| Formula | Space group | Case | Theory | Remark | Result |
|---|---|---|---|---|---|
| Ti<sub>6</sub>NbMoC<sub>4</sub> | R3m | Hf<sub>Ti</sub> center (site 1 of 2), 1 out of 12 | hybrid DFT (HSE06) | - | substitution energy E<sub>sub</sub> 0.23 eV |
| Sc4AgAl3 | Pmmm | neutral Al vacancy (site 1 of 2), 32-atom cell, from the pure elements | DFT-PBEsol | - | E<sub>f</sub> 1.74 eV |
| Rb<sub>2</sub>OsO<sub>2</sub>F<sub>4</sub> | C2/m | neutral V<sub>Os</sub> center, 36-atom supercell | DFT-PBEsol | doubtful | net spin magnetisation per cell 2 Bohr magnetons |
| UMoB<sub>4</sub> | Cmmm | - | DFT (LDA) | doubtful | maximum atom-resolved spin moment 0.000 Bohr magnetons |